Computed values

| formula | space group | system | functional | remark | result |
|---|---|---|---|---|---|
| TiB2 | P6/mmm | F_{i} defect, most stable position, F coordination: 1 B + 3 Ti, F source: F2(g) | r2SCAN+rVV10 on rescaled r2SCAN geometries | not checked against measurements | E_sol (no ZPE) 3.63 eV; ZPE-corrected solution energy (ZPE from r2SCAN) 3.70 eV |
| amorphous In-Ga-Zn-O (In:Ga:Zn = 1:3:2) | - | Ga atom (with a share of the trapped electrons; neighbours O at 1.88, 1.95 and 1.98 Å; nearest metal Ga at 2.52 Å; 1.64 Å from the defect) at an O vacancy holding one H (charge -1; as H on metal; the missing O was bonded to 2 Ga and 1 Zn; nearest metals Ga at 1.5 Å, Ga at 1.6 Å, Zn at 2.0 Å, Ga at 3.5 Å and Zn at 3.5 Å) | HSE06 on r2SCAN geometries | such values missed their lab check; a learned potential made the glass; metals trap two of the electrons, and in HSE06 such forms are almost never as stable as charge +1 | quadrupole interaction constant C_Q of the ⁷¹Ga nucleus -28.6 MHz; quadrupolar asymmetry parameter η_Q 0.61 |
| isolated Hf adatom at the A step of stepped Ag(111) (square microfacet) | - | - | transition-state theory on r2SCAN+rVV10 | this method missed its lab check on barriers; the adatom is metastable, as it's lower once it enters or rearranges the surface; the prefactor is assumed, and may be tenfold off; only a scale, as the barrier is under 3 kT | push-out rate per path for descending the step at 25 °C 8.6e+11 s⁻¹; push-out rate per path for descending the step at 100 °C 9.4e+11 s⁻¹; push-out rate per path for descending the step at 250 °C 1e+12 s⁻¹; push-out rate per path for descending the step at 400 °C 1.1e+12 s⁻¹ |
| Al3O3N glass | - | reaction Al-O + HBr → Al-Br + H-O of one molecule with one Al-O bond, single site chosen for a low-energy product: bond length 1.93 Å, Al under attack bound to 5 O, departing O bound to 3 Al with angles of 113° and 124° to that bond | PBE0-D3(BJ) on r2SCAN+rVV10 geometries | the same calculation in r2SCAN+rVV10 missed its lab check on reaction energies; a learned potential made the glass; other bonds change too; the search is unsure in glasses with a metal; the molecule falls apart with no barrier | energy of reaction from the separated gas molecule and glass, negative when energetically favored 0.32 eV |
| clean Si(001)-2×1 | - | reaction SnH4(g) → SnH3* + H* (dissociative adsorption) at the two atoms of one dimer (bare Si and bare Si), 2.36 nm² cell | RPBE//r2SCAN+rVV10 | r2SCAN+rVV10 missed its lab check on barriers; a barrierless path may exist | E_a (relative to the adsorbed state) -0.10 eV; overall activation energy, largest rise from any state to a later one 0.00 eV |
| TiBr4 adsorbed on Al-terminated Al3Ti(110) precovered with 5.7 C2H5 per nm² | - | 1.4 nm² cell | rev-vdW-DF2 | - | work-function difference between the surface with and without the adsorbate 0.35 eV; highest-frequency harmonic mode of the adsorbate 379 cm^-1 |
| first intermediate in the aqueous cleavage of the Ge-Ge bond of Ge(GeH3)(OH)F-GeH3 (a cluster model of germanium) by F⁻ | - | 3 further explicit waters, etchant at 1 mol/L, associative path; at this point: adduct | ωB97M-V/SMD//B3LYP-D4 | - | Wiberg bond order between the central Ge and the leaving Ge 0.93; charge of the central Ge in Knizia's intrinsic atomic orbital scheme 0.99 e; q_IAO(leaving Ge) 0.24 e |
| crystalline germanium (Fd-3m) doped to 1.4×10²¹ cm⁻³ with substitutional selenium (3.12 atomic percent) | - | periodic dopants in charge state q = 0, undoped lattice parameters from r2SCAN, w/o SOC, CB edge taken as E_c(L) | HSE06 on r2SCAN geometries | not checked against measurements; its carriers are neither clearly free nor bound; the conduction band edge is ill-defined | energy of the lowest split conduction-band-edge level in the doped crystal relative to the undoped edge -0.860 eV; lowest-sublevel spectral weight of the split conduction band minimum (CBM) 20 %; ΔE of the second-lowest split CBM level (doped minus undoped) -0.051 eV; unfolded spectral weight of the second-lowest component of the split conduction band minimum 74 % |
| MgSiO3 glass | - | one Ar atom, at one cell's bottleneck, in a ring of 3 Mg, 3 Si and 6 O atoms, centred 2.03 Å from the nearest atom of the undisturbed glass, closest contact Ar to O 2.45 Å | transition-state theory on r2SCAN+rVV10 | not checked against measurements; a learned potential made the glass; bonds of the glass change; one of the path's saddles is unconfirmed, so the barrier may be too low; a lower path may be missing; uncertain by an order of magnitude or more; a real film may be far more permeable | log10 of that cell's dilute-gas permeability in mol/(m s Pa) at 25 °C -67.2; log10 of that cell's dilute-gas permeability in mol/(m s Pa) at 200 °C -47.7; log10 of that cell's dilute-gas permeability in mol/(m s Pa) at 400 °C -37.8; log10 of that cell's dilute-gas permeability in mol/(m s Pa) at 900 °C -27.7 |
| OH adsorbed on graphite(0001) | - | coverage 0.77 per nm², intact | r2SCAN+rVV10 | - | adsorbate charge state from Bader charge analysis (net charge, electron gain negative) -0.46 e; ΔΦ_ads 0.34 eV; absolute value of the Hirshfeld magnetic moment on the adsorbate 0.02 Bohr magnetons |
| bare GaN(10-10) | - | ordered monolayer of the thiol C12H10S (R-SH → RS* + H*, R = biphenyl-4-yl, H* on a surface anion), 2.43 molecules per nm², 2 per cell | rev-vdW-DF2 | this kind of calculation missed its lab check; such changes were mostly too negative | work function shift ΔΦ on coating (vacuum-level step, excluding band bending) -0.77 eV |
| gaseous HfCl4(NCMe) | - | name: (acetonitrile)tetrachlorohafnium | G0W0@ωB97X-D3(BJ)//ωB97X-D3(BJ) | not checked against measurements | E_B of occupied level 1 (numbered from the HOMO, degenerate levels grouped) 11.0 eV; E_B of occupied level 2 (numbered from the HOMO, degenerate levels grouped) 11.4 eV; E_B of occupied level 3 (numbered from the HOMO, degenerate levels grouped) 11.4 eV; E_B of occupied level 4 (numbered from the HOMO, degenerate levels grouped) 11.9 eV; E_B of occupied level 5 (numbered from the HOMO, degenerate levels grouped) 12.2 eV; E_B of occupied level 6 (numbered from the HOMO, degenerate levels grouped) 12.6 eV |
| anatase-phase TiO2(001) slab, bare at the start, after O → 2 Br replacement at 3.1 O sites per nm² | - | reaction O(surface) + 2 HBr(g) → 2 Br(surface) + H2O(g), in-plane supercell area: 1.28 nm2 | r2SCAN+rVV10 | not checked against measurements; a rebuilt layer, which a real surface needn't reach; the starting surface has a lower form | average ΔE of reaction over the coverage range from 1.6 per nm² to the present coverage -1.01 eV |
| Sb-substituted Si dangling-bond site (two Si and one O back-bonds) near the HfO2/Si(001) interface | - | 0.6 Å deep in Si, interface 2, bottom Si(001)/HfO2 interface | hybrid DFT (HSE06) | one site in one model; shallow levels aren't counted | q for all E_F within the Si band gap 0.00 e |
| Ge(111) terminated with one Br per outermost Ge atom | - | etch step (*Ge)2GeBr2 + HF(g) → (*Ge)GeBr2F + *GeH (HF breaking the Ge-Ge back bond; once the site has reacted with 1 Br2), in-plane supercell area: 1.25 nm2 | r2SCAN+rVV10 | an adsorbed atom starts beneath the surface; includes the strain of a crowded layer; other bonds change too; the saddle covers only a later part of the step | zero-point energy (ZPE) contribution to the barrier height, relative to the path's starting point -0.12 eV; ΔZPE‡ (separated reactants → TS) -0.09 eV |
| SiH3CH3(ads) → CH3(ads) + SiH3(ads) on Si-terminated TiSi2(111) (C54 phase) precovered with 17.6×10¹⁴ Ti atoms/cm² | - | periodic surface cell of 1.36 square nanometres | harmonic transition-state theory on RPBE//rev-vdW-DF2 | the barrier may be far too high, as the path may not begin at the reactant's lowest pose; the program warned about an electronic state; the path may rise further; only an estimate, as no saddle converged; further bonds break past the saddle | log10 of the reactive sticking probability at 300 °C -3.8 |